Simulation summary

According to hybrid DFT (HSE06), TaSbO5 in Cc has a magnetic moment per atom of 0.00 μ_B/atom.
At the DFT (r2SCAN) level, CuAsTe in Pnma shows a magnetic moment per atom of 0.00 μ_B/atom.
At the r2SCAN+U level, spinel MnFe2O4 in Fd-3m shows a magnetic moment per atom of 0.71 μ_B/atom. Experiment gives it a saturation moment per atom of 0.657 μB (spinel, 0 K).
At the DFT (PBEsol) level, NbMgB₄ in P6/mmm shows a magnetic moment per atom of 0.00 μ_B/atom.
According to rev-vdW-DF2, TiScH₄ in R-3m has a magnetic moment per atom of 0.00 μ_B/atom.
At the DFT (r2SCAN) level, SrPb2 in Pnma shows a magnetic moment per atom of 0.00 μ_B/atom.
At the DFT (r2SCAN) level, RuSiP₃ in P-31c shows a magnetic moment per atom of 0.00 μ_B/atom.
At the r2SCAN+rVV10 level, Ca2TiNbO6 in P21/c (remark: the magnetic order is undecided) shows a magnetic moment per atom of 0.00 μ_B/atom.
At the r2SCAN+rVV10 level, In₄Pd₃Mg in Im-3m shows a magnetic moment per atom of 0.00 μ_B/atom.
According to DFT (r2SCAN), HgCsSb in I4/mmm has a magnetic moment per atom of 0.00 μ_B/atom.
According to DFT (r2SCAN), PtFe₃BaSb₁₂ in R-3 has a magnetic moment per atom of 0.00 μ_B/atom.
According to DFT (r2SCAN), TaAgO₃ in R-3c has a magnetic moment per atom of 0.00 μ_B/atom.